We ran LDA on r²SCAN+rVV10 geometries on a free-standing (110) film of 2 cation layers cut from tetragonal (P42/nmc) HfO2 (indexed on a 3.6 × 3.6 × 5.2 Å cell, in-plane lattice relaxed, with areas as cut, bare) (remark: not checked against measurements; the film left that phase as it relaxed, and what it became depends on the search) and found that its slab energy in excess of the bulk crystal divided by the total area of both surfaces is 0.950 J/m², its energy above the bulk monoclinic (P21/c) polymorph is 885.3 meV per cation and its unsigned vacuum potential jump ΔV_vac between opposite faces is 0.00 eV.

We ran PBEsol ΔSCF on r²SCAN+rVV10 geometries on a C atom (in C12H33HfN4, which has no bond to the surface; bonded to 2 H, N and C; C-N 1.50 Å, C-C 1.51 Å; one of 3 alike) of reacted Hf(NEtMe)4 (turned into C12H33HfN4 (with H from the slab, with no bond to the surface)) on Ru(0001), with a full layer of H in fcc hollows (coverage 0.63 per nm²) (remark: its lab check passed, but had no case like this; other products may be lower; the hole is probably overscreened in this small cell) and found that its E_B(C 1s) (E_F = 0, calibrated to one experimental line) is 286.56 eV.

We ran DFT (PBEsol) on interstitial vanadium diffusion in diamond (C) (path: the lowest for long-range travel, charge +1) and found that its migration barrier is 3.02 eV.

When an O atom (bonded to 2 In, 1 Ga and 1 Zn; 3.29 Å from the defect) at an O vacancy (charge 0; the missing O was bonded to 1 In, 2 Ga and 1 Zn; nearest metals In at 1.6 Å, Ga at 1.6 Å, Ga at 2.7 Å, Zn at 3.1 Å and Ga at 3.2 Å) in a-InGaZnO (In:Ga:Zn = 3:2:1) is calculated with HSE06 on r²SCAN geometries (remark: such values missed their lab check; a learned potential made the glass; the structure isn't a minimum in HSE06), the ¹⁷O quadrupole coupling constant (C_Q) is 3.84 MHz.

We ran r²SCAN+rVV10 on one H2O molecule in TiSi₂O₆ with an amorphous structure (remark: not checked against measurements; a learned potential made the glass; in some cells one of the path's saddles is unconfirmed, so the barrier may be too low, or a lower path may be missing) and found that its activation energy for permeation, from the gas phase to the top of the easiest path through the glass (median of 5 cells) is 0.05 eV, its gas permeation activation barrier with zero-point vibrational energy (free gas to the highest point on the easiest path through the amorphous matrix, median for 5 cells) is 0.16 eV, its overall diffusion barrier along the optimal minimum-energy path (MEP) through the glass, referenced to the lowest-energy site (5-cell median) is 1.18 eV and its zero-point-corrected migration barrier (maximum along the most favorable pathway through the glass, referenced to the deepest site, median of 5 simulation cells) is 1.20 eV.

When the band of the Si-O stretch of OH bonded to Si (mixed with the bend of OH bonded to Si; one mode per cell) at the reacting site after the step O-Hf(OMe)3* → O-HfH(OMe)2* + H2C=O (earlier: Hf(OMe)4 monomer binds at O-H and loses OMe as MeOH) on (101) surface of α-cristobalite SiO₂ with 4.9 Q³ silanols/nm² (1.6 nm² supercell) is calculated with r²SCAN+rVV10 (remark: such values missed their lab check in r2SCAN+rVV10; the product may have lower forms), the harmonic vibrational frequency is 927 cm⁻¹.

We ran r²SCAN+rVV10 on reconstructed SrO-terminated tetragonal SrTiO₃(001) after hydroxylation, with bridging OH on two Sr and lattice OH, carrying 0.8 adsorbed HF per nm² (surface unit cell of 1.21 nm²) (remark: a rebuilt layer, which a real surface needn't reach; from a provisional projection) and found that its mean ICOHP in the starting surface of the oxygen–strontium back bonds that remain intact, surface O subsequently bonded to 1 added H is -1.11 eV and its final-state average ICOHP of the unbroken back bonds to Sr of surface O atoms having 1 added H neighbours is -0.87 eV.

When polar orthorhombic (Pca21) HfO2 with Ba on 6.25% of the cation sites and Mo on 6.25% of the cation sites (stress-free, one quasi-random Hf28Ba2Mo2O64 cell, uniform polarization reversal through the tetragonal structure) is calculated with HSE06 on r²SCAN+rVV10 geometries (remark: the tetragonal structure is distorted), the calculated band gap (at the transition state) is 3.4 eV.